Computed values

r2SCAN+rVV10 run on rhombohedral CaGeSi in R-3m, No. 166 finished: density = 3.46 g/cm³, energy above competing phases = 20 meV/atom, cohesive energy = 4.19 eV/atom, states at Fermi level = 0.12 per eV per atom